First-principles data

tetragonal FeV2O4 in I41/amd, No. 141, double counting: fixed, kelvin: 600 by r2SCAN+DMFT at 600 K with a fixed double counting → magnetic ions' share of the states at the poorer edge of the gap by DMFT, taken as 0 if there is no gap or a wide band sets it 0.00 %